Computed values

Compound  Symmetry  Functional  Bulk modulus B [GPa]
BaScSiF  P4/nmm  PET-MAD-S 1.6 (machine-learned potential)  46
L12 Pd₃Sn  Pm3̄m  GGA-PBEsol  180
BaZnOTe  P6₃mc  GGA-PBEsol  48
MgZn₃Se₄  P4̄3m  MACE-MPA-0+D3(BJ) (machine-learned potential)  60
CsInI₂  C2/c  GGA-PBEsol  8
NaLiS  F4̄3m  PET-MAD-S 1.6+D3(BJ) (machine-learned potential)  37
A15 Mo₃Sn  -  r²SCAN  231
CdHg4Te5  R3m  PET-MAD-S 1.6 (machine-learned potential)  38
KGeP  R3m  PET-OMat-S (machine-learned potential)  33
Al₄PAs₃  Pm  GFN1-xTB (tight binding)  68
Ca₂Mg₃Cu  R3̄m  PET-OMAD-S (machine-learned potential)  34
LiInAs  P-3m1  PET-OMat-S (machine-learned potential)  38
KLiSe  P4/nmm  PET-OMAD-S (machine-learned potential)  25
CdPdAu6  I4/mmm  PET-OMat-S (machine-learned potential)  126
In2Ga2AsSb3  P-4m2  PET-OMAD-S (machine-learned potential)  48
TiPtPd₂  P4/mmm  r²SCAN  219